Crystal; Case; Functional; Remark; Binding energy (positive if bound) relative to interstitial F 5.4 Å into the amorphous SiO2 (Fermi level at the VBM of amorphous InGaZnO4) [eV]; Binding energy (positive if bound) relative to interstitial F 5.4 Å into the amorphous SiO2 (Fermi level at mid-gap of amorphous InGaZnO4) [eV]; Binding energy (positive if bound) relative to interstitial F 5.4 Å into the amorphous SiO2 (Fermi level at the CBM of amorphous InGaZnO4) [eV]
V_O–F complex near the a-SiO₂/a-InGaZnO₄ interface, model 2; a-SiO₂ side of interface 2, d = 5.7 Å; HSE06 hybrid DFT; "one site in one model; not checked against measurements"; 2.76; 4.07; 4.67